First-principles data

| Compound | Functional | Remark | Activation barrier from the separately adsorbed reactants [eV] |
|---|---|---|---|
| conversion of adsorbed CH2C(C)O and adsorbed oxygen into adsorbed CHC(C)O and adsorbed OH on Mo(110) | r²SCAN+rVV10//rev-vdW-DF2 | the same calculation in rev-vdW-DF2 missed its lab check | 1.78 |